low-density amorphous InGaZnO₄ (5.53 g/cm³), O atom (neighbours Zn at 2.01 Å (which has 4 O), Zn at 2.10 Å (4 O), In at 2.13 Å (4 O), In at 2.28 Å (6 O); 2.85 Å from the defect) at an O vacancy (charge 0; the missing O was bonded to 1 In, 1 Ga and 2 Zn; nearest metals Ga at 1.6 Å, Zn at 1.8 Å, In at 2.2 Å, Zn at 2.6 Å and Ga at 3.5 Å)
functional: LAK ΔSCF on r²SCAN geometries
remark: not checked against measurements; a learned potential made the glass
XPS chemical shift ΔE_b of the O 1s level relative to its mean in the defect-free film: 0.13 eV

uncovered (111) face of copper, O atom (in C4FeO4; bonded to C; one of 4 alike) of reacted Fe(CO)5 (split into C4FeO4 (on Cu) and CO (on Cu)), at a coverage of 1.14/nm²
functional: RPBE ΔSCF on r²SCAN+rVV10 geometries
remark: not checked against measurements; other products may be lower
ΔE_B(O 1s) vs. the mean for inequivalent C-bound O in Fe(CO)₅(g) after adding the work function Φ of the adsorbate-free surface: -3.66 eV

a-SiO₂ (4.1 OH/nm²), O atom (in a molecule with no bond to the surface; bonded to S; accepting an H bond from O; one of 2 alike) of intact adsorbed MeSO3H, at a coverage of 0.69/nm²
functional: r²SCAN ΔSCF on r²SCAN+rVV10 geometries
remark: not checked against measurements; one small patch, and a learned potential made the glass; the surface is metastable, as it has a lower form
core-level shift (CLS) of O 1s with respect to O bound to S in the free methanesulfonic acid molecule: -0.57 eV
initial-state part of the O 1s shift (relative to O bonded to S in gaseous MeSO3H): 0.37 eV
final-state (screening) part of the O 1s shift (relative to O bonded to S in gaseous MeSO3H): -0.94 eV

monoclinic-phase HfO₂(001) capacitor with TaC(001) electrodes, O atom (bonded to 3 Hf at 2.02 to 2.38 Å and 1 Ta at 2.20 Å; 2.1 Å into the monoclinic HfO2(001) from the electrode's outer plane) in a stack
functional: LAK ΔSCF on r²SCAN geometries
remark: atoms' shifts narrowly missed their lab check; one small model of the interface; the shift's zero is unsure by a few tenths of an eV
E_B − ⟨E_B⟩ for O 1s (average taken in monoclinic HfO₂(001), 3–5.5 Å from the metal): -0.20 eV

pristine (010) facet of Pnma NiSi (smallest lattice constant b), O atom (bonded to C and Si, and to Si of the surface) of intact adsorbed SiMe3(OMe), at a coverage of 0.89/nm²
functional: PBEsol ΔSCF on r²SCAN+rVV10 geometries
remark: not checked against measurements; the thin slab distorts; the surface is metastable, as it has a lower form
core-level O 1s binding-energy shift (relative to O bonded to C and Si in gaseous SiMe3(OMe), after adding the adsorbate-free surface's work function): 0.91 eV

bilayer of a-Al₂O₃ on top of a-In₃GaZn₂O₈, O atom (bonded to 2 Al at 1.79 to 1.80 Å, 1 Zn at 2.02 Å and 1 In at 2.41 Å; 3.2 Å from the defect's centre; 0.7 Å into the amorphous In3GaZn2O8 from the interface) at an O vacancy with added NH (charge +3; spin moment 1 μB; 1.0 Å into the amorphous In3GaZn2O8 from the interface) in a stack
functional: r²SCAN ΔSCF on HSE06 geometries
remark: atoms' shifts narrowly missed their lab check; one small model of the interface; the mean of any spin-split line; includes a wider rearrangement of the stack; atoms move off their sites
O 1s BE shift vs. the same atom without the defect: 1.63 eV

amorphous mixed oxide of indium, gallium and zinc in the atomic proportions 3:1:2, O atom (neighbours Zn at 2.01 Å (which has 5 O), In at 2.06 Å (4 O), In at 2.10 Å (6 O); 2.47 Å from the defect) at an O vacancy holding one H (charge +1; as H on metal; the missing O was bonded to 3 In and 1 Zn; nearest metals Zn at 1.8 Å, In at 2.1 Å, In at 2.5 Å, In at 2.6 Å and Zn at 3.6 Å)
functional: LAK ΔSCF on r²SCAN geometries
remark: not checked against measurements; a learned potential made the glass; without the cell's charged background, about 0.2 eV higher per unit of positive charge
XPS chemical shift ΔE_b of the O 1s level relative to its mean in the defect-free film: -0.49 eV

amorphous mixed oxide of indium, gallium and zinc in the atomic proportions 2:1:2, O atom (neighbours In at 2.06 Å (which has 4 O), In at 2.09 Å (5 O), In at 2.25 Å (6 O), In at 2.54 Å (7 O); 2.5 Å from the defect) at an O vacancy holding one H (charge +1; as H on metal; the missing O was bonded to 3 In; nearest metals In at 2.1 Å, In at 2.1 Å, In at 2.6 Å, In at 3.3 Å and Zn at 3.5 Å)
functional: r²SCAN ΔSCF
remark: not checked against measurements; a learned potential made the glass; without the cell's charged background, about 0.2 eV higher per unit of positive charge
XPS chemical shift ΔE_b of the O 1s level relative to its mean in the defect-free film: 0.39 eV

bare Si(100) p(2×2) surface with tilted dimers, O atom (bonded to C; one of 2 alike) of intact adsorbed CoCp(CO)2, at a coverage of 0.85/nm²
functional: HSE06 ΔSCF on r²SCAN+rVV10 geometries
remark: not checked against measurements; partly dissociated, with a bond stretched by over 18%; less sure, as electrons probably drifted into a level that the hole pulls down
core-level O 1s binding-energy shift (relative to O bonded to C in gaseous CoCp(CO)2): -0.50 eV

distorted, bare (100) slab of cubic TaN, O atom (in C3H5O2; bonded to C, and to Ta of the surface; one of 2 alike) of reacted EtCOOH (split into C3H5O2 (on Ta) and H (on Ta)), at a coverage of 0.65/nm²
functional: RPBE ΔSCF on r²SCAN+rVV10 geometries
remark: not checked against measurements; the thin slab distorts; the surface is metastable, as it has a lower form; the slab is probably too thin, so it may be 0.4 eV off; other products may be lower
core-level O 1s binding-energy shift (relative to O bonded to C in gaseous EtCOOH, after adding the adsorbate-free surface's work function): -2.38 eV

amorphous In-Ga-Zn oxide (In:Ga:Zn = 1:3:2), O atom (neighbours Ga at 1.92 Å (which has 4 O), Ga at 1.99 Å (4 O), Ga at 2.07 Å (5 O), Zn at 2.16 Å (4 O)), defect-free, quenched sample 5
functional: r²SCAN ΔSCF
remark: not checked against measurements; a learned potential made the glass
XPS chemical shift ΔE_b of the O 1s level relative to its mean in the defect-free film: 0.67 eV

bilayer of a-Al₂O₃ on top of a-SiO₂, O atom (bonded to 3 Al at 1.73 to 1.88 Å; 3.7 Å from the defect's centre; 5.4 Å into the amorphous Al2O3 from the interface) at an O vacancy (charge 0; 4.4 Å into the amorphous Al2O3 from the interface) in a stack
functional: r²SCAN ΔSCF on HSE06 geometries
remark: atoms' shifts narrowly missed their lab check; one small model of the interface; includes a wider rearrangement of the stack; atoms move off their sites
O 1s BE shift vs. the same atom without the defect: 0.74 eV

hexagonal La₂O₃ with a bare (0001) surface, surface O atom (bonded to 4 La; 0.7 Å below the adsorbate-free surface's top heavy atom) beside reacted MeOH (split into CH3O (on La) and H (on La and O)), at a coverage of 0.83/nm²
functional: HSE06 ΔSCF on r²SCAN+rVV10 geometries
remark: its lab check passed, but had no case like this; the substrate's O line converged slowly; other products may be lower; a little less sure, as it converged slowly
oxygen 1s core-electron binding energy shift (ΔCEBE) from the same level in the substrate: -0.02 eV

uncovered (110) face of tungsten, O atom (in C2H4O; bonded to H and C, and to W of the surface) of reacted acetic acid (split into C2H4O (on W) and O (on W)), at a coverage of 0.88/nm²
functional: PBEsol ΔSCF on r²SCAN+rVV10 geometries
remark: not checked against measurements; other products may be lower
O 1s BE shift (adsorbate-free surface WF added, ref. O bound to H and C in AcOH gas): -2.28 eV

α-Al2O3 (R-3c), Ge on Al's site next to a vacancy of O, charge +1, atom: O with 3 Al at 1.87 to 1.98 Å and 1 Ge at 1.91 Å, 1.9 Å from the defect
functional: PBEsol ΔSCF on r²SCAN geometries
remark: such values missed their lab check
E_B(O 1s) − E_B(O 1s, perfect crystal): 0.39 eV

amorphous mixed oxide of indium, gallium and zinc in the atomic proportions 3:1:1, O atom (neighbours Zn at 1.99 Å (which has 4 O), In at 2.14 Å (6 O), In at 2.23 Å (6 O), In at 2.35 Å (6 O)), defect-free, melt-quenched sample 2
functional: HSE06 ΔSCF on r²SCAN geometries
remark: not checked against measurements; a learned potential made the glass
XPS chemical shift ΔE_b of the O 1s level relative to its mean in the defect-free film: -0.48 eV